First-principles data

hexagonal BaPd2Cu3 in #191
functional: DFT-HSE06
formation energy: -0.3 eV/atom

Sc2AlIn3Se6 in Cm
functional: optB86b-vdW
remark: doubtful: it includes the strain energy of another functional's geometry
formation energy: -1.0 eV/atom